First-principles data

DFT (r2SCAN) gives tetragonal MgZrN$_{2}$ (I4$_{1}$/amd) (metal: Mg) a cathodic limit vs. Mg of 0.00 V, a Q$_{red}$ (first step, Mg uptake) of 0 mAh/g, an oxidative stability limit versus magnesium of 1.12 V and a Q$_{ox}$ (first step, Mg extraction) of 373 mAh/g.